Calculated properties

crystal, space group, method, remark, result
ZnCd₂Hg₄STe₆, Cm, PET-MAD-S 1.6 (machine-learned potential), -, shear modulus (Hill average) 14.67 GPa; Young's modulus (Hill average) 39.39 GPa; highest zone-centre vibration of the computed cell 232.2 cm⁻¹; energy of mixing from Cd3Hg4STe6 and Zn3Hg4STe6 in the Cm structure -1.609 meV/atom; Poisson's ratio (Hill average) 0.343; longitudinal speed of sound in a polycrystal 2.998 km/s
MnCo₆P₄, P6̄m2, MACE-MPA-0 (machine-learned potential), -, shear modulus (Hill average) 96.91 GPa; Young's modulus (Hill average) 253.0 GPa; elastic constant C11 362.4 GPa; elastic constant C12 143.0 GPa; elastic constant C13 161.5 GPa; elastic constant C33 296.9 GPa
Ti₃TaMn₂, P4/mmm, MACE-MPA-0 (machine-learned potential), -, shear modulus (Hill average) 49.85 GPa; Young's modulus (Hill average) 135.9 GPa; elastic constant C11 266.5 GPa; elastic constant C12 112.3 GPa; elastic constant C13 121.4 GPa; elastic constant C33 244.2 GPa
BeCd4Se5, I-4, PET-OMAD-S+D3(BJ) (machine-learned potential), -, shear modulus (Hill average) 18.68 GPa; Young's modulus (Hill average) 50.75 GPa; elastic constant C11 79.18 GPa; elastic constant C12 46.25 GPa; elastic constant C13 52.62 GPa; elastic constant C33 76.28 GPa
Cs₂K₂TeSe, Imma, PET-OMat-S (machine-learned potential), -, shear modulus (Hill average) 4.62 GPa; Young's modulus (Hill average) 12.33 GPa; highest zone-centre vibration of the computed cell 144.6 cm⁻¹; energy of mixing from CsKSe and CsKTe in the P4/nmm structure 7.311 meV/atom; Poisson's ratio (Hill average) 0.335; longitudinal speed of sound in a polycrystal 2.352 km/s
Nb₂VMo, Fm3̄m, SevenNet-0 (machine-learned potential), -, shear modulus (Hill average) 29.26 GPa; Young's modulus (Hill average) 83.75 GPa; elastic constant C11 262.8 GPa; elastic constant C12 172.7 GPa; elastic constant C44 21.77 GPa; Poisson's ratio (Hill average) 0.431
Li2Ga2SeS3, C2, PET-MAD-S 1.6+D3(BJ) (machine-learned potential), -, shear modulus (Hill average) 22.72 GPa; Young's modulus (Hill average) 58.59 GPa; highest zone-centre vibration of the computed cell 394.6 cm⁻¹; energy of mixing from LiGaS2 and LiGaSe2 in the I-42d structure 2.802 meV/atom; Poisson's ratio (Hill average) 0.290; longitudinal speed of sound in a polycrystal 4.786 km/s
HfAuAl, P6₃/mmc, PET-OMat-S (machine-learned potential), -, shear modulus (Hill average) 52.86 GPa; Young's modulus (Hill average) 138.6 GPa; elastic constant C11 221.7 GPa; elastic constant C12 85.08 GPa; elastic constant C13 94.52 GPa; elastic constant C33 136.2 GPa
CaCu₃SiGe₃O₁₂, R3̄, B3LYP, -, shear modulus (Hill average) 141.6 GPa; Young's modulus (Hill average) 351.7 GPa; largest spin moment on one atom 0.724 μB; energy of mixing from CaCu3Ge4O12 and CaCu3Si4O12 in the Im-3 structure 6.198 meV/atom; Poisson's ratio (Hill average) 0.242; longitudinal speed of sound in a polycrystal 8.375 km/s
Cd₅ZnS₂Se₄, P31m, MACE-MPA-0 (machine-learned potential), -, shear modulus (Hill average) 15.49 GPa; Young's modulus (Hill average) 41.73 GPa; elastic constant C11 66.42 GPa; elastic constant C12 37.80 GPa; elastic constant C13 29.73 GPa; elastic constant C33 80.88 GPa
Hf4TaNb3N4, I4mm, MACE-MPA-0 (machine-learned potential), -, shear modulus (Hill average) 97.26 GPa; Young's modulus (Hill average) 257.8 GPa; highest zone-centre vibration of the computed cell 576.6 cm⁻¹; energy of mixing from HfNbN and HfTaN in the P4/nmm structure 0.787 meV/atom; Poisson's ratio (Hill average) 0.326; longitudinal speed of sound in a polycrystal 5.549 km/s
MgCd₂Sc₃Ta₃, Fmm2, PET-OMat-S (machine-learned potential), -, shear modulus (Hill average) 30.01 GPa; Young's modulus (Hill average) 80.16 GPa; highest zone-centre vibration of the computed cell 251.9 cm⁻¹; energy of mixing from MgScTa and CdScTa in the I4mm structure -13.71 meV/atom; Poisson's ratio (Hill average) 0.336; longitudinal speed of sound in a polycrystal 3.813 km/s
Y3Pd2, P4/mbm, SevenNet-l3i5 (machine-learned potential), -, shear modulus (Hill average) 8.08 GPa; Young's modulus (Hill average) 23.36 GPa; elastic constant C11 79.30 GPa; elastic constant C12 71.35 GPa; elastic constant C13 68.18 GPa; elastic constant C33 71.12 GPa
CaBi2F8, I4/mmm, GGA-PBEsol, -, shear modulus (Hill average) 25.26 GPa; Young's modulus (Hill average) 67.05 GPa; elastic constant C11 106.2 GPa; elastic constant C12 67.82 GPa; elastic constant C13 35.01 GPa
Hf3TiTa4Si4, Amm2, PET-OMAD-S (machine-learned potential), -, shear modulus (Hill average) 46.97 GPa; Young's modulus (Hill average) 128.4 GPa; highest zone-centre vibration of the computed cell 365.7 cm⁻¹; energy of mixing from TiTaSi and HfTaSi in the I4/mmm structure 7.186 meV/atom; Poisson's ratio (Hill average) 0.366; longitudinal speed of sound in a polycrystal 4.411 km/s
La₄Ag₂As₄SO, Cm, SevenNet-0 (machine-learned potential), -, shear modulus (Hill average) 20.00 GPa; Young's modulus (Hill average) 53.82 GPa; highest zone-centre vibration of the computed cell 377.6 cm⁻¹; Poisson's ratio (Hill average) 0.345; longitudinal speed of sound in a polycrystal 3.687 km/s; transverse speed of sound in a polycrystal 1.791 km/s
Na2LiCoH6, Fm-3m, SevenNet-l3i5 (machine-learned potential), -, shear modulus (Hill average) 35.69 GPa; Young's modulus (Hill average) 89.26 GPa; elastic constant C11 115.6 GPa; elastic constant C12 31.70 GPa; elastic constant C44 32.04 GPa; Poisson's ratio (Hill average) 0.251
Cu₂RuPtZn, C2, PET-OMAD-S (machine-learned potential), -, shear modulus (Hill average) 56.80 GPa; Young's modulus (Hill average) 155.1 GPa; highest zone-centre vibration of the computed cell 240.1 cm⁻¹; energy of mixing from Cu3PtZn and Ru3PtZn in the C2/c structure 132.4 meV/atom; Poisson's ratio (Hill average) 0.365; longitudinal speed of sound in a polycrystal 4.618 km/s
InB₄N₄P, R3m, MACE-MPA-0 (machine-learned potential), doubtful: it relaxed to a cell whose proportions differ from the given one's by over 8%, shear modulus (Hill average) 82.40 GPa; Young's modulus (Hill average) 215.8 GPa; elastic constant C11 302.0 GPa; elastic constant C12 117.9 GPa; elastic constant C13 134.7 GPa; elastic constant C33 321.9 GPa
Sr2CdGe2OS6, P-421m, GGA-PBEsol, -, shear modulus (Hill average) 18.48 GPa; Young's modulus (Hill average) 48.69 GPa; elastic constant C11 72.46 GPa; elastic constant C12 36.08 GPa; elastic constant C13 26.01 GPa; elastic constant C33 78.07 GPa
InSiCN, P3m1, MACE-MPA-0+D3(BJ) (machine-learned potential), -, shear modulus (Hill average) 79.78 GPa; Young's modulus (Hill average) 206.7 GPa; elastic constant C11 286.1 GPa; elastic constant C12 115.0 GPa; elastic constant C13 87.66 GPa; elastic constant C33 364.9 GPa
In2GaAl2BAs6, Cm, PET-OMAD-S (machine-learned potential), -, shear modulus (Hill average) 34.70 GPa; Young's modulus (Hill average) 88.66 GPa; highest zone-centre vibration of the computed cell 576.0 cm⁻¹; energy of mixing from Ga3Al2BAs6 and In3Al2BAs6 in the Cm structure -12.77 meV/atom; Poisson's ratio (Hill average) 0.277; Vickers hardness (empirical estimate) 5.240 GPa
Sc₆As₂SeS, Pm, PET-MAD-S 1.6 (machine-learned potential), -, shear modulus (Hill average) 43.60 GPa; Young's modulus (Hill average) 109.6 GPa; highest zone-centre vibration of the computed cell 348.3 cm⁻¹; energy of mixing from Sc3AsSe and Sc3AsS in the P21/m structure 4.308 meV/atom; Poisson's ratio (Hill average) 0.257; longitudinal speed of sound in a polycrystal 5.648 km/s
Hf₄NiSi, P4/mcc, PET-OMat-S (machine-learned potential), -, shear modulus (Hill average) 43.00 GPa; Young's modulus (Hill average) 116.1 GPa; elastic constant C11 200.6 GPa; elastic constant C12 118.8 GPa; elastic constant C13 80.97 GPa; elastic constant C33 202.0 GPa